First-principles data

1. tetragonal ZrO2 (zirconia) in #137, antimony incorporated on the zirconium sublattice, Δμi = 0 for all elements, relative to the elemental phases: hybrid DFT (HSE06) (remark: a hybrid suits this metal reservoir poorly; not checked against measurements) defect formation enthalpy with the Fermi energy at midgap 7.00 eV, favored charge state for the Fermi level at the gap center 1 e, defect formation energy at the valence band maximum (q = +1) 4.13 eV, defect formation energy at the valence band maximum (q = -1) 11.36 eV
2. bare anatase TiO2(101), surface Ti atom (bonded to 5 O, and to Cl of the adsorbate; 0.7 Å below the adsorbate-free surface's top heavy atom; one of 2 alike) beside reacted MoOCl4 (split into Cl3MoO (on O and Ti) and Cl (on Ti)), coverage 0.86 per nm²: r2SCAN ΔSCF on r2SCAN+rVV10 geometries (remark: its lab check passed, but had no case like this; its calibration, in a metal, may not carry over; other products may be lower; less sure for a transition metal in a compound) Ti 2p3/2 binding energy (referenced to the vacuum level of the adsorbate-free surface, calibrated to one measured line) 463.22 eV
3. Sc-doped anatase TiO2 with 2 Sc substituting for Ti and 1 oxygen vacancy per 8 formula units, lowest-energy configuration in the search, zero-stress geometry, symmetry P1, a ≤ b along the parent anatase axes, single-domain crystal at constant strain, 0 K: DFT-LDA (remark: the same calculation in r2SCAN+rVV10 missed its lab check; the anatase cell is probably only metastable; the anatase cell is partly reconstructed) secant permittivity along b between ±1 MV/cm 20.8, change in b-axis polarization from 0 to 1 MV/cm, for the stiffer sign of the field 1.74 μC/cm², stored energy density ∫E dP from 0 to 1 MV/cm along b, on the stiffer side of the P–E curve 0.87 J/cm³, field-induced polarization at 1 MV/cm along b in the softer sense 1.76 μC/cm², energy storage density at 1 MV/cm along b, in the softer direction 0.88 J/cm³
4. wurtzite-type GaN with calcium substituted on 16.7% and hafnium on 16.7% of the cation sites, (0001) film, 0% epitaxial strain, one Ga32Ca8Hf8N48 SQS supercell: r2SCAN+rVV10 (remark: not checked against measurements) static dielectric constant in the c-plane, strain-clamped 11.01, static k value along c at fixed strain 13.45
5. gaseous IrCl2I: PBE0-D3(BJ)//ωB97X-D3(BJ) (remark: the singlet is spin-contaminated, so the true gap may be twice this; strong spin-orbit coupling is left out) relative energy of the singlet (triplet taken as zero) 24.1 kJ mol⁻¹
6. Be-substituted rocksalt MgO (1 Be_Mg per 16-f.u. cell), (001) film at -2% biaxial strain, space group Cm, pseudocubic axes a ≤ b, single domain at 0 K and fixed strain: DFT (PBEsol) (remark: not checked against measurements; r2SCAN+rVV10 misses the rise in permittivity seen in real (Be,Mg)O films) relative permittivity normal to the film between −1 and +1 MV/cm 12.8, induced polarization along the film normal at E = 1 MV/cm (stiffer bias polarity) 1.05 μC/cm², out-of-plane energy storage density at 1 MV/cm (stiffer polarity) 0.52 J/cm³
7. gaseous IrCl(CO)3, name: tricarbonylchloroiridium: binary-encounter-Bethe (BEB) theory on Hartree-Fock orbitals with an ωB97M-V threshold (remark: not checked against measurements; Hartree-Fock's electronic state may differ from DFT's) σ_max (total electron-impact ionization) 15.8 Å², electron energy E_max at peak ionization cross section 85 eV
8. bare TiN(100) surface, reaction hexyne → C6H9* + H* (by C-H scission, on the surface's metal atoms; hexyne = 3-hexyne), surface cell area 1.16 nm², p = 10 Pa: transition-state theory on r2SCAN+rVV10 (remark: this method missed its lab check on sticking probabilities; assumes that the H is carried off) log10 of the site-normalised net rate (s⁻¹) at 150 °C, parallel reactions not considered -1.3, log10 of the site-normalised net rate (s⁻¹) at 250 °C, parallel reactions not considered -1.0, log10 of the site-normalised net rate (s⁻¹) at 350 °C, parallel reactions not considered -0.8, log10 of the site-normalised net rate (s⁻¹) at 450 °C, parallel reactions not considered -0.7
9. HCl-dosed hydroxylated m-HfO2(001), 7.6 bridging OH/nm² before dosing and 7.6 HCl/nm² adsorbed, lateral cell area of 1.05 nm²: r2SCAN+rVV10 change in the vacuum level from the unmodified surface, with potentials aligned deep in the slab 1.32 eV
10. Rh_6 cluster on monolayer MoS2, no chemical reaction with the support: r2SCAN+rVV10 (remark: this method missed its lab check; the program warned about an electronic state; the flat form isn't level) energy of the heaped or upright form less the flat-lying form -0.44 eV
11. wet-chemical oxidation of the Ge–Ge bond in the germanium model GeH2(GeH3)-GeH3 with aqueous H2O2 as the oxidant, 3 extra explicit waters, c(etchant) = 1 mol/L, oxidation in one step: r2SCAN-D4/SMD//B3LYP-D4 (remark: this method missed its lab check; B3LYP-D4 and ωB97M-V disagree, so the saddle may be misplaced; ωB97M-V's barriers for Ge and SiGe are far above those from measured etch rates) ΔG‡(25 °C, largest rise from reactants or any earlier minimum) 108.3 kJ mol⁻¹, log10(k_Eyring/s⁻¹) per bond at 25 °C with 1 mol/L etchant -6.2
12. a-SiC:H (42 at.% H, Si40C44H60), reaction Si-Si + HCl → Si-Cl + H-Si of one molecule with one Si-Si bond, one bond selected for low TS energy, r = 2.28 Å, CN(attacked Si) = 2 C + 2 Si, CN(leaving Si) = 3 C + 1 Si, angles to the bond at the leaving atom 103°, 112° and 117°: PBE0-D3(BJ) on r2SCAN+rVV10 geometries (remark: the same calculation in r2SCAN+rVV10 missed its lab check on reaction energies; the glass is a bond-switching model; other bonds change too) net reaction energy E_rxn (reference: molecule in vacuum and empty glass matrix, negative values favorable) 0.90 eV
13. Mo–Cl bond scission in MoCl* to give Mo* and Cl* on B-modified Mo(110) (23.2 B adatoms per nm²), simulation cell of 1.12 nm² in the surface plane: rev-vdW-DF2 (remark: this method puts whole depositions too far uphill) ΔEr (each adsorbed species calculated separately) 1.39 eV
14. isolated system of one neutral scandium atom and one neutral hafnium atom, lowest electronic state identified: scalar-relativistic r2SCAN highest occupied molecular orbital energy at a separation of 2.2 Å -2.96 eV
15. reaction cyclo[CH(SiH3)CHCHCHCH]* → cyclo[CH(SiH2)CHCHCHCH]* + H* on Si-terminated C49-TiSi2(021) (axes a < c < b): rev-vdW-DF2 (remark: this method missed its lab check) barrier height from the adsorbed reactant to the transition state 0.40 eV, apparent activation energy relative to the gas-phase reactant -1.34 eV
16. hexagonal Zr (zirconium) in #194, zinc on a zirconium site at an I2-type (0001) stacking fault: RPBE on r2SCAN geometries (remark: not checked against measurements) E_seg at the site nearest the fault plane, negative for binding -0.087 eV, segregation energy at the lowest-energy site near the fault (negative = bound) -0.109 eV